TaTiZnGa (I-4m2), on the lattice of ZrTiZnGa | LDA (VWN) | density of states within about 0.2 eV of the Fermi energy 0.642 states/eV per atom | ⟨v_F⟩ 3.915 10⁵ m/s
TiSn2S2Se4 (P-3m1), -1.5% (0001) biaxial strain | r2SCAN+D3(BJ) | relative change in the (0001) interplanar spacing 0.955 %
Al2GaP2As (P3m1), at a pressure of 0.5 GPa | GFN1-xTB (tight binding) | cell volume per atom 21.7 A^3/atom
Al3CoTa2 (R-3m), at a pressure of 2.5 GPa | GGA-PBEsol | electron-phonon resistivity at 300 K 34.9 μΩ-cm
Sc3GaN4 (Pmmm) | GGA-PBEsol | cell volume per atom 10.8 A^3/atom
Ta2Os (P-3m1) | r²SCAN (remark: without LO-TO splitting) | top zone-centre optical mode 204 cm-1
GaIn3N4 (Pmn21) | GFN1-xTB (tight binding) | minimum optical phonon frequency ω_min at the Γ point (imaginary modes negative) 67.45 cm-1
Z-phase CrNbN | LDA | calculated band gap 0.00 eV
double perovskite NbLa2LiO6, +1% (001) biaxial strain | HSE | calculated band gap 5.03 eV
InAlCa (I4/mmm) | r2SCAN+SOC | ΔE_f -0.34 eV per atom
Ti6PtAg (Pm-3) | optB88-vdW (remark: doubtful: the average over energy may be far from the value at the Fermi level itself, and can even change the other way) | density of states within about 0.2 eV of the Fermi energy 1.262 states/eV per atom
1T-PdTe2, uniaxially strained by -2.25% along [0001] | AM05 (remark: doubtful: the differences between the cells may be largely numerical noise or rounding) | minimum optical phonon frequency ω_min at the Γ point (imaginary modes negative) 66.65 cm-1
Ag3Ti (P6_3/mmc), -1% (0001) biaxial strain | HSE03 | magnetization M 0.49 μB/atom
SnTe (R-3m), -0.75% (0001) biaxial strain | optB88-vdW | elastic strain energy 0.744 meV atom⁻¹ | mean in-plane stress (negative in compression) -0.442 GPa
TiCuAl2 (R3m) | PET-OMat-S (machine-learned potential) | minimum optical phonon frequency ω_min at the Γ point (imaginary modes negative) 102.5 cm-1
In4P3As (Amm2) | optPBE-vdW | calculated band gap 0.00 eV